First-principles data

gas-phase dissociative ionization e⁻ + GeMe3(tBu) → GeMe2(tBu) + CH3⁺ + 2 e⁻ by ωB97M-V//ωB97X-D3(BJ) (remark: not checked against measurements) -> thermodynamic energy threshold E_thr at 0 K 13.18 eV
GeHCl⁻ + Cl dissociation channel of electron attachment to an isolated GeHCl2 molecule by r²SCAN-D4//ωB97X-D3(BJ) (remark: not checked against measurements) -> thermodynamic energy threshold E_thr at 0 K 1.38 eV
SiBr3⁻ + Cl dissociation channel of electron attachment to an isolated SiClBr3 molecule by CCSD(T)//ωB97X-D3(BJ) (remark: not checked against measurements) -> thermodynamic energy threshold E_thr at 0 K 1.37 eV
gas-phase dissociative electron attachment e⁻ + InMe(NH2)2 → In(NH2)2 + CH3⁻ by CCSD(T)//ωB97X-D3(BJ) (remark: not checked against measurements) -> thermodynamic energy threshold E_thr at 0 K 2.70 eV
gas-phase ion-pair dissociation e⁻ + SOF2 → SF2⁺ + O⁻ + e⁻ by ωB97M-V//ωB97X-D3(BJ) (remark: not checked against measurements) -> thermodynamic energy threshold E_thr at 0 K 14.01 eV
the gas-phase dissociative electron attachment e⁻ + HfCl3(NCO) → HfCl3⁻ + NCO by r²SCAN-D4//ωB97X-D3(BJ) (remark: not checked against measurements) -> thermodynamic energy threshold E_thr at 0 K 4.26 eV
electron ionization of gaseous PdBr with loss of a neutral bromine atom to leave Pd⁺ + 2e⁻ by r²SCAN-D4//ωB97X-D3(BJ) (remark: not checked against measurements; includes a large, rough spin-orbit shift) -> thermodynamic energy threshold E_thr at 0 K 11.13 eV
gas-phase dissociative ionization e⁻ + HCOOMe → CH3OCO⁺ + H + 2 e⁻, parent molecule: methyl formate by B2GP-PLYP-D3(BJ)//ωB97X-D3(BJ) (remark: this method's mean absolute error is over its lab check's limit) -> thermodynamic energy threshold E_thr at 0 K 11.43 eV
gas-phase dissociative ionization e⁻ + ReO(NMe2) → Re(NMe2)⁺ + O + 2 e⁻ by B2GP-PLYP-D3(BJ)//ωB97X-D3(BJ) (remark: not checked against measurements; a ground state's spin is unsure) -> thermodynamic energy threshold E_thr at 0 K 13.89 eV
gas-phase DEA reaction AsFBr + e⁻ → AsBr + F⁻ by B2GP-PLYP-D3(BJ)//ωB97X-D3(BJ) (remark: not checked against measurements) -> thermodynamic energy threshold E_thr at 0 K 0.92 eV
gas-phase ion-pair dissociation e⁻ + WCl2 → WCl⁺ + Cl⁻ + e⁻ by B2GP-PLYP-D3(BJ)//ωB97X-D3(BJ) (remark: not checked against measurements; a ground state's spin is unsure) -> thermodynamic energy threshold E_thr at 0 K 8.93 eV
the gas-phase dissociative electron attachment e⁻ + SiCl3(dmae) → SiCl2(dmae) + Cl⁻, dmae: 2-dimethylaminoethoxo by ωB97M-V//ωB97X-D3(BJ) (remark: not checked against measurements) -> thermodynamic energy threshold E_thr at 0 K 1.02 eV
the gas-phase dissociative electron attachment e⁻ + ZnMe(NHtBu) → Zn(NHtBu) + CH3⁻ by ωB97M-V//ωB97X-D3(BJ) (remark: not checked against measurements) -> thermodynamic energy threshold E_thr at 0 K 3.24 eV
process SOF2(g) + e⁻ → SF2(g) + O⁺(g) + 2e⁻ by B2GP-PLYP-D3(BJ)//ωB97X-D3(BJ) (remark: not checked against measurements) -> thermodynamic energy threshold E_thr at 0 K 19.11 eV
the gas-phase ion-pair formation e⁻ + GeMe(OMe) → Ge(OMe)⁺ + CH3⁻ + e⁻ by PBE0-D3(BJ)//ωB97X-D3(BJ) (remark: not checked against measurements) -> thermodynamic energy threshold E_thr at 0 K 9.34 eV
gas-phase dissociative electron attachment e⁻ + AlMe2(OPh) → AlMe2 + OPh⁻ by ωB97M-V//ωB97X-D3(BJ) (remark: not checked against measurements) -> thermodynamic energy threshold E_thr at 0 K 2.24 eV
gas-phase ion-pair dissociation e⁻ + H2NCH2CH2NH2 → NH2CHCH2NH2⁺ + H⁻ + e⁻, parent molecule: ethylenediamine by r²SCAN-D4//ωB97X-D3(BJ) (remark: not checked against measurements) -> thermodynamic energy threshold E_thr at 0 K 8.47 eV
gas-phase dissociative ionization e⁻ + MoCp2(NH2) → MoCp(NH2)⁺ + Cp + 2 e⁻ by ωB97M-V//ωB97X-D3(BJ) (remark: not checked against measurements) -> thermodynamic energy threshold E_thr at 0 K 9.52 eV
dissociative electron ionisation of an isolated HfO molecule (products: Hf, O⁺, 2 e⁻) by CCSD(T)//ωB97X-D3(BJ) (remark: not checked against measurements; includes a large, rough spin-orbit shift; an atom's spin-orbit lowering may be too small) -> thermodynamic energy threshold E_thr at 0 K 21.94 eV
gas-phase DEA channel Fe(PF3) + e⁻ → Fe⁻ + PF3 by r²SCAN-D4//ωB97X-D3(BJ) (remark: not checked against measurements; a ground state's spin is unsure) -> thermodynamic energy threshold E_thr at 0 K 0.33 eV
gas-phase dissociative ionization e⁻ + Zr(MeCp)2(OMe) → Zr(MeCp)2⁺ + OCH3 + 2 e⁻ by ωB97M-V//ωB97X-D3(BJ) (remark: not checked against measurements) -> thermodynamic energy threshold E_thr at 0 K 9.81 eV
the gas-phase dissociative electron attachment e⁻ + AlF3(thf) → AlF2(thf) + F⁻, thf: tetrahydrofuran by ωB97M-V//ωB97X-D3(BJ) (remark: not checked against measurements) -> thermodynamic energy threshold E_thr at 0 K 3.91 eV
the gas-phase dissociative electron attachment e⁻ + AlMe2(PH3) → AlMe2⁻ + PH3 by r²SCAN-D4//ωB97X-D3(BJ) (remark: not checked against measurements) -> thermodynamic energy threshold E_thr at 0 K -0.20 eV
gas-phase dissociative ionization e⁻ + W(CO)4(NCMe) → W(CO)4⁺ + MeCN + 2 e⁻, NCMe: acetonitrile by B2GP-PLYP-D3(BJ)//ωB97X-D3(BJ) (remark: not checked against measurements) -> thermodynamic energy threshold E_thr at 0 K 10.03 eV
the gas-phase dissociative ionization e⁻ + GeHF2 → GeHF⁺ + F + 2 e⁻ by B2GP-PLYP-D3(BJ)//ωB97X-D3(BJ) (remark: not checked against measurements) -> thermodynamic energy threshold E_thr at 0 K 13.54 eV
the gas-phase dissociative electron attachment e⁻ + SiH(NH2) → SiH + NH2⁻ by ωB97M-V//ωB97X-D3(BJ) (remark: not checked against measurements) -> thermodynamic energy threshold E_thr at 0 K 3.91 eV
dissociative ionization of gaseous VO(NH2) to VO⁺ + NH2 + 2e⁻ by electron impact by PBE0-D3(BJ)//ωB97X-D3(BJ) (remark: not checked against measurements) -> thermodynamic energy threshold E_thr at 0 K 10.62 eV
PH(OH)⁻ + H dissociation channel of electron attachment to an isolated PH2(OH) molecule by r²SCAN-D4//ωB97X-D3(BJ) (remark: not checked against measurements) -> thermodynamic energy threshold E_thr at 0 K 2.51 eV
gas-phase dissociative ionization e⁻ + PCl2(OEt) → PCl2 + OEt⁺ (rearranged) + 2 e⁻ by B2GP-PLYP-D3(BJ)//ωB97X-D3(BJ) (remark: not checked against measurements) -> thermodynamic energy threshold E_thr at 0 K 10.02 eV
gas-phase dissociative electron attachment e⁻ + ZnMe(OMe) → Zn(OMe) + CH3⁻ by r²SCAN-D4//ωB97X-D3(BJ) (remark: not checked against measurements) -> thermodynamic energy threshold E_thr at 0 K 3.12 eV
process ZrHCl2(g) + e⁻ → ZrHCl(g) + Cl⁺(g) + 2e⁻ by ωB97M-V//ωB97X-D3(BJ) (remark: not checked against measurements) -> thermodynamic energy threshold E_thr at 0 K 18.33 eV
gas-phase dissociative electron attachment e⁻ + SbHMe → SbH⁻ + CH3 by r²SCAN-D4//ωB97X-D3(BJ) (remark: not checked against measurements) -> thermodynamic energy threshold E_thr at 0 K 0.82 eV